Calculated properties

With r²SCAN, we obtain for a neutral oxygen vacancy defect in Ca1 Ge2 O5 (#55) (Wyckoff site 4h, x = 0.16, y = 0.07, z = 0.5, oxygen-rich growth) a formation energy without structural relaxation of 5.15 eV and a net magnetic moment change Δμ of 0.0 μ_B.

With r²SCAN, we obtain for a neutral Si vacancy in Cu2MgSiS4 (Pmn21) (Si-rich) a formation energy without structural relaxation of 5.32 eV.

Calculations on a neutral oxygen vacancy defect in O13 V6 (#12) (under O-rich conditions, 4i site with fractional coordinates 0.11, 0, 0.8) with r²SCAN+U yield a formation energy without structural relaxation of 4.40 eV and a net magnetic moment change Δμ of 2 μ_B.

With r²SCAN, we obtain for a neutral germanium vacancy defect in Ge1 Si3 Ti2 (#59) (Ge-rich chemical potentials) (remark: ends as Si on Ge's site beside a vacancy of Si) a formation energy without structural relaxation of 1.44 eV and a net magnetic moment change Δμ of 0.0 μ_B.

Calculations on a neutral antimony vacancy defect in Mn1 Rh1 Ru1 Sb1 (#216) (Sb-rich chemical potentials) with r²SCAN yield a formation energy without structural relaxation of 2.90 eV and a net magnetic moment change Δμ of -4.6 μ_B.

Calculations on a neutral sulfur vacancy defect in 1T-PtS2 (S-rich chemical potentials) with r²SCAN+rVV10 yield a formation energy without structural relaxation of 2.22 eV and a net magnetic moment change Δμ of 0.0 μ_B.

With r²SCAN, we obtain for a neutral chromium vacancy defect in As2 Ba1 Cr2 (#139) (Cr-rich chemical potentials) a formation energy without structural relaxation of 1.29 eV and a net magnetic moment change Δμ of 3.4 μ_B.

With r²SCAN, we obtain for a neutral yttrium vacancy defect in N6 Sc1 Y5 (#12) (Wyckoff 2a, (x, y, z) = (0, 0, 0), Y-rich chemical potentials) a formation energy without structural relaxation of 10.56 eV.

Calculations on a neutral Ca vacancy in CaPdF6 (R-3) (Ca-rich) with r²SCAN yield a formation energy without structural relaxation of 14.17 eV and a net magnetic moment change Δμ of 2 μ_B.

Calculations on a neutral Rh vacancy in CaRh2B2 (Fddd) (Rh-rich) with r²SCAN yield a formation energy without structural relaxation of 4.26 eV and a net magnetic moment change Δμ of 0.0 μ_B.

Calculations on a neutral boron vacancy defect in B4 O7 Sr1 (#31) (4b position, fractional coordinates (0.25, 0.82, 1.0), boron-rich conditions) with r²SCAN yield a formation energy without structural relaxation of 11.56 eV and a net magnetic moment change Δμ of 1 μ_B.

With r²SCAN, we obtain for a neutral tantalum vacancy defect in calciotantite (CaTa4O11) (Wyckoff site 6g, x = 0.64, y = 0, z = 0, tantalum-rich environment) a formation energy without structural relaxation of 20.52 eV and a net magnetic moment change Δμ of 1 μ_B.

Calculations on a neutral antimony vacancy defect in Al4 Ga1 Sb5 (#44) (2b position, fractional coordinates (0, 0.5, 0.75), antimony-rich conditions) with r²SCAN+rVV10 yield a formation energy without structural relaxation of 4.11 eV.

Calculations on a neutral F vacancy in Sr2BN2F (Pnma) (F-rich) with r²SCAN yield a formation energy without structural relaxation of 6.82 eV and a net magnetic moment change Δμ of 1 μ_B.

With r²SCAN, we obtain for a neutral nitrogen vacancy defect in rock-salt ScN (#225) (N-rich chemical potentials) a formation energy without structural relaxation of 4.02 eV.

With r²SCAN+rVV10, we obtain for a neutral oxygen vacancy defect in C2H5KN3O4PS (#2) (under O-rich conditions, 2i site with fractional coordinates 0.39, 0.79, 0.92) a formation energy without structural relaxation of 6.55 eV and a net magnetic moment change Δμ of 0.0 μ_B.

With r²SCAN, we obtain for a neutral Si vacancy in Fe3Al2Si4 (Cmcm) (site 4c at 0 0.95 0.25, Si-rich) a formation energy without structural relaxation of 2.23 eV.

Calculations on a neutral copper vacancy defect in Cu1 Nb1 O3 (#12) (Wyckoff site 4g, x = 0, y = 0.15, z = 0, copper-rich environment) with r²SCAN yield a formation energy without structural relaxation of 1.10 eV.

Calculations on a neutral holmium vacancy defect in half-Heusler HoAuSn (Ho-rich chemical potentials) with r²SCAN yield a formation energy without structural relaxation of 3.96 eV.

Calculations on a neutral ruthenium vacancy defect in four-layer hexagonal BaRuO3 (Ru-rich chemical potentials) with r²SCAN yield a formation energy without structural relaxation of 4.70 eV and a net magnetic moment change Δμ of 2.1 μ_B.

Calculations on a neutral antimony vacancy defect in Sb4 Sn3 Sr1 (#62) (Wyckoff 4c, x = 0.07, y = 0.25, z = 0.97, antimony-rich) with r²SCAN+rVV10 yield a formation energy without structural relaxation of 1.74 eV.

Calculations on a neutral As vacancy in Y4AsSe3 (Pm-3m) (As-rich) with r²SCAN yield a formation energy without structural relaxation of 4.19 eV.

With r²SCAN, we obtain for a neutral Se vacancy in Cu2ZnSiSe4 (Pmn21) (site 2a at 0 0.68 0.35, Se-rich) a formation energy without structural relaxation of 3.72 eV and a net magnetic moment change Δμ of 0.0 μ_B.

With r²SCAN, we obtain for a neutral copper vacancy defect in Cu1 Ge1 O3 (#148) (Cu-rich chemical potentials) a formation energy without structural relaxation of 4.48 eV and a net magnetic moment change Δμ of 1 μ_B.